gas-phase dissociative ionization e⁻ + APTES → Si(OEt)3 + NH2CH2CH2CH2⁺ (rearranged) + 2 e⁻, parent molecule: (3-aminopropyl)triethoxysilane
functional: r²SCAN-D4//ωB97X-D3(BJ)
remark: not checked against measurements
thermochemical onset at 0 K: 9.65 eV

fluorinated α-Al2O3(0001), with 15.3 F per nm², reaction Al* + 3 F* + DME(g) → Al vacancy + AlF3(DME)(g) (DME = 1,2-dimethoxyethane) at a top Al atom (originally bonded to 3 O and 3 F), 1.37 nm² cell
functional: HSE06-D3(BJ)//r²SCAN+rVV10
remark: not checked against measurements
overall ΔE per removed atom: 3.03 eV

SnO2 (P42/mnm) with Ta on 6.25% of the Sn sites (1.7×10²¹ cm⁻³), periodic array of neutral dopants, at the undoped r2SCAN lattice, no spin-orbit coupling
functional: r2SCAN
remark: the same calculation in HSE06 missed its lab check; the mass is rough, as the band is strongly mixed
electron conductivity effective mass: 0.643 m0
Drude plasma frequency: 1.92 eV

AuAl [P2₁/m, No. 11], site-exchange disorder, long-range atomic order 0.76, ordered limit 1, random limit 0
functional: PBEsol
remark: the perfect host distorts too; a cell changed shape, which a film might not allow
d_min(Al–Al): 2.64 Å
d_min(Al–Au): 2.47 Å
d_min(Au–Au): 2.69 Å

gas-phase reaction CHCF → CHC + F
functional: r²SCAN-D4//PBE0-D3(BJ)
remark: not checked against measurements
molar enthalpy of reaction at 298 K: 539.2 kJ mol⁻¹

adsorbate-free Si₀.₅Ge₀.₅(100) with p(2×2) dimer buckling, BCl3 adsorbed, slab cell with a surface area of 1.22 nm²
functional: HSE06-D3(BJ)//r²SCAN+rVV10
remark: not checked against measurements; one random arrangement of the alloy
E_ads of the molecule (negative = bound): -0.57 eV

a-InGaZnO (In:Ga:Zn = 1:1:2), Zn atom (bonded to 5 O; to 4 O without the defect; 4.00 Å from the defect) at an O vacancy holding one H (charge -1; as H on metal; the missing O was bonded to 1 In, 1 Ga and 2 Zn; nearest metals In at 1.7 Å, In at 2.1 Å, Zn at 2.2 Å, Ga at 2.7 Å and Zn at 3.2 Å)
functional: r2SCAN
remark: not checked against measurements; a learned potential made the glass; metals trap two of the electrons, and in HSE06 such forms are almost never as stable as charge +1; includes a lasting rearrangement of the glass; without the cell's charged background, about 0.2 eV higher per unit of positive charge; with the core hole its sign may differ
initial-state contribution to the Zn 1s binding energy shift from the average over Zn atoms in the defect-free film: 0.10 eV
initial-state Zn 1s core-level binding energy shift relative to the same atom in the defect-free structure: -0.06 eV

a-InGaZnO₄ model prepared by cooling at 270 K/ps, O atom (bonded to 1 In, 1 Ga and 1 Zn; 3.38 Å from the defect) at an O vacancy (charge 0; the missing O was bonded to 2 In, 1 Ga and 1 Zn; nearest metals Ga at 1.5 Å, Zn at 2.2 Å, In at 2.3 Å, In at 2.8 Å and Ga at 3.3 Å)
functional: LAK on r²SCAN geometries
remark: such values missed their lab check; a learned potential made the glass
electric quadrupole coupling constant C_Q of the O-17 nucleus: 4.83 MHz

the aqueous half-reaction [IrCl3(H2O)3]⁺ + e⁻ ⇌ [IrCl3(H2O)3]
functional: r²SCAN-D4/SMD//B3LYP-D4 with no outer waters and a literature proton hydration energy
remark: the same calculation in ωB97M-V/SMD missed its lab check; the method's mean absolute error on like measurements is 0.26 V
standard half-cell reduction potential versus SHE: 1.44 V

a free-standing (101) film of 6 cation layers cut from tetragonal (P42/nmc) HfO2, indexed on a 3.6 × 3.6 × 5.2 Å cell, bare, doped with 1 Ce for Hf per 45 Å² cell, dopants in the outermost cation layer
functional: LDA on r²SCAN+rVV10 geometries
remark: not checked against measurements; the doped film is only metastable
solution energy (taking up fluorite CeO2 and giving off monoclinic HfO2): -0.820 eV per Ce
change in vacuum-level discontinuity on dopant incorporation (surface near the dopants minus remote surface): -0.41 eV

ZrO₂(1̄11) (monoclinic, hydroxylated, bridging OH at 4.5 nm⁻²), Zr atom (in C4H13N2OZr; bonded to 2 N and O, and to 2 O of the surface) of the adsorbed product of the step O-Zr(NMe2)3* + H2O → O-Zr(NMe2)2(OH)* + HNMe2 (earlier: Zr(NMe2)4 binds at O-H and loses NMe2 as HNMe2), surface coverage 0.75 nm⁻²
functional: PBEsol ΔSCF on r²SCAN+rVV10 geometries
remark: its lab check passed, but had no case like this; its calibration, in a metal, may not carry over; the product may have lower forms; less sure for a transition metal in a compound
Zr 3d5/2 BE (vs. E_vac of the adsorbate-free surface, one-point calibration to experiment): 185.29 eV

In-Ga-O in the amorphous phase (In:Ga at. ratio 3:1), O atom (neighbours Ga at 1.91 Å (which has 5 O), In at 2.09 Å (5 O), In at 2.35 Å (6 O), In at 2.40 Å (6 O); 2.88 Å from the defect) at an O vacancy (charge +2; the missing O was bonded to 2 In and 1 Ga; nearest metals In at 2.1 Å, Ga at 2.4 Å, In at 2.8 Å, In at 3.1 Å and In at 3.5 Å), 1 eV line broadening, absolute energy scale set by the measured peak of ZnO
functional: LAK with a full core hole on r²SCAN geometries
remark: such values missed their lab check; a learned potential made the glass; includes a lasting rearrangement of the glass
oxygen K-edge XAS onset (0.25 Mb cross-section threshold): 531.66 eV
centroid energy of the O K-edge absorption spectrum between 528 and 548 eV: 538.27 eV
1st peak energy in O K-XANES (of 5 peaks): 533.4 eV
O K-edge absorption peak energy (2nd of 5 peaks): 535.1 eV
O K-edge absorption peak energy (3rd of 5 peaks): 538.6 eV
energy position of peak 4 of 5 in the O K-edge X-ray absorption near-edge structure: 542.1 eV

a-InGaZnO (In:Ga:Zn = 10:1:1), O atom (bonded to 3 In; 3.88 Å from the defect) at interstitial H (charge +1; as a hydroxyl; nearest metals In at 2.5 Å, In at 2.6 Å, In at 2.6 Å, In at 2.9 Å and In at 3.1 Å)
functional: LAK on r²SCAN geometries
remark: such values missed their lab check; a learned potential made the glass
electric quadrupole coupling constant C_Q of the O-17 nucleus: -4.17 MHz

gas-phase dissociative ionization e⁻ + Ni(EtCp)2 → Ni(EtCp)⁺ + EtCp + 2 e⁻
functional: r²SCAN-D4//ωB97X-D3(BJ)
remark: not checked against measurements; a ground state's spin is unsure
thermochemical onset at 0 K: 10.14 eV

gas-phase reaction Si(nPr)(NMe2)3 → SiH(NMe2)3 + propene
functional: r²SCAN-D4//PBE0-D3(BJ)
remark: not checked against measurements
reaction enthalpy change, ΔH_rxn (298 K): 119.1 kJ mol⁻¹

Si(100)-(2×1):H with one H per dimer atom, reaction Si-H* + HfCpCl3 → Si-HfCl3* + CpH (HfCpCl3 = trichloro(cyclopentadienyl)hafnium), 1.18 nm² supercell, gas pressure 10 Pa
functional: transition-state theory on rev-vdW-DF2//r²SCAN+rVV10
remark: this method missed its lab check on sticking probabilities; the saddle may be that of another motion; with estimated vibrations
log10(net TOF / s⁻¹) at 150 °C, without competing reactions: -20.1
log10(net TOF / s⁻¹) at 250 °C, without competing reactions: -16.6
log10(net TOF / s⁻¹) at 350 °C, without competing reactions: -14.2
log10(net TOF / s⁻¹) at 450 °C, without competing reactions: -12.4

amorphous SiO2 with 4.1 OH per nm², band of the rock of SiH3 bonded to O (2 modes per cell) at the reacting site before the step O-H* + O-SiH3* → (O)2SiH2* + H2 (earlier: SiH3(NiPr2) binds at O-H and loses NiPr2 as HNiPr2), 1.5 nm² cell
functional: r²SCAN+rVV10
remark: one small patch, and a learned potential made the glass; less sure, as it couples to atoms that were held
participation of the named motion in the band: 75 %

bare tungsten(110), tetrakis(dimethylamido)hafnium adsorbed on a full inhibitor layer of ethanol (bound by EtOH → C2H5O* + ½ H2; 6.7 per nm²), less one molecule per cell,, slab cell with a surface area of 1.48 nm²
functional: r²SCAN+rVV10
remark: the reference layer relaxed to a lower form
minimum interatomic distance between N of the adsorbed molecule and H of the inhibitor layer: 2.54 Å
height of the precursor Hf atom above the topmost heavy atom of the undisturbed layer: 3.5 Å
net charge of the adsorbed molecule by Bader charge analysis: 0.02 e

C16 CuAl₂, substitutional Ni impurity at the Al site
functional: r2SCAN
remark: not checked against measurements
lowest eigenvalue of the elastic dipole tensor (positive for lattice expansion): -8.2 eV
intermediate eigenvalue of the elastic dipole tensor (positive for lattice expansion): -4.8 eV
largest eigenvalue of the defect force-dipole tensor (positive when the defect expands the lattice): -1.8 eV

an adlayer of NH2 on Al/Ir-terminated IrAl(110), 1.02 nm² cell
functional: RPBE//rev-vdW-DF2
remark: not checked against measurements; lies above a mixture of thinner and denser layers in rev-vdW-DF2
mean energy of formation per adsorbate from NH₃(g) and H₂(g) at 9.8 per nm²: 0.34 eV

monoclinic HfO2(010) between TiN(001) electrodes, Hf atom (bonded to 5 O at 2.06 to 2.28 Å, 1 F at 2.10 Å and 1 N at 2.45 Å; bonded to the added F; 2.6 Å into the monoclinic HfO2(010) from the electrode's outer plane) at F on O's site (2.1 Å into the monoclinic HfO2(010) from the electrode's outer plane) in a stack
functional: LAK ΔSCF on r²SCAN geometries
remark: atoms' shifts narrowly missed their lab check; one small model of the interface; the stack has a lower, rebuilt form; includes a wider rearrangement of the stack; atoms move off their sites; without the defect, a final state screened by an electron from the metal, up to 1 eV under the poorly screened one; a final state screened by an electron from the metal, up to 1 eV under the poorly screened one; the frozen core made Hf's shifts 21% too large in test molecules
XPS binding-energy shift of Hf 4f from the same atom's defect-free value: 0.39 eV

Ga-Zn-O in the amorphous phase (Ga:Zn at. ratio 5:1), Ga atom (neighbours O at 1.81, 1.84, 1.85 and 1.91 Å; H at 2.04 Å; nearest metal Zn at 3.04 Å; 2.04 Å from the defect) at interstitial H (charge 0; as H on metal; nearest metals Ga at 2.0 Å, Ga at 2.1 Å, Ga at 2.3 Å, Ga at 2.5 Å and Ga at 3.0 Å)
functional: HSE06 on r²SCAN geometries
remark: a learned potential made the glass; this form is never the stable one in HSE06
s-projected atomic spin population (PAW sphere): -0.007 electrons
spin-up minus spin-down p occupancy of the atom's PAW sphere: -0.005 electrons
n_d↑ − n_d↓ in the atom's PAW sphere: 0.011 electrons

the gas-phase dissociative electron attachment e⁻ + Ta(NtBu)Cl3 → TaCl3⁻ + NtBu
functional: ωB97M-V//ωB97X-D3(BJ)
remark: not checked against measurements; a ground state's spin is unsure
thermochemical onset at 0 K: 4.78 eV

reaction Al(N(CH3)2)2(acac)* → Al(N(CH3)2)(acac)* + N(CH3)2* on Al-terminated RuAl(100), acac: acetylacetonate
functional: RPBE//rev-vdW-DF2
remark: the program warned about an electronic state
activation barrier relative to the adsorbed reactant: 0.49 eV
apparent activation energy relative to the gas-phase reactant: -0.65 eV